{"formula": "Ag3Rh", "sg": "P-6m2", "xc": "PBE", "remark": "doubtful", "net spin moment [μ_B/atom]": 0.10}
{"formula": "CdO6Sb2", "sg": "P-31m", "case": "on the lattice of PbSb2O6", "xc": "PBEsol", "remark": "doubtful", "hole effective mass (harmonic mean over directions) [m0]": 5.560}